First-principles data

## orthorhombic vanadium pentoxide [Pmmn, no. 59], cobalt at the vanadium position
r2SCAN+rVV10 with HSE06 band edges results
remark: further charges may be stable
ε(4+/3+) − Ev: 0.65 eV
Ec − ε(4+/3+): 2.61 eV
ε(3+/2+) − Ev: 1.35 eV
Ec − ε(3+/2+): 1.91 eV
ε(2+/0) − Ev: 1.66 eV
Ec − ε(2+/0): 1.61 eV

## α-quartz germanium dioxide, Si(i) diffusion, charge state 0
r2SCAN meta-GGA results
remark: r2SCAN's barrier changed by +0.45 eV from the smaller supercell to the larger, so it may not be converged in the cell's size; In r2SCAN a form with the displaced host atom further from the guest, or the host further rearranged, lies up to 0.1 eV below the lowest compact form; At the highest saddle the closed shell isn't the lowest electronic state
3D migration barrier: 3.34 eV

## beta-Si3N4 [P63/m], C on N's site next to Ge on Si's site
r2SCAN meta-GGA results
remark: some electrons of C_N–Ge_Si(-3) may be the host's own
metastable ε(2-/3-) − Ev: 3.77 eV

## Ca3CuIrO6 [C2/c], neutral Ca vacancy, site 8f at 0.19 0.42 0.38, Ca-rich
r2SCAN meta-GGA results
E_form: 6.21 eV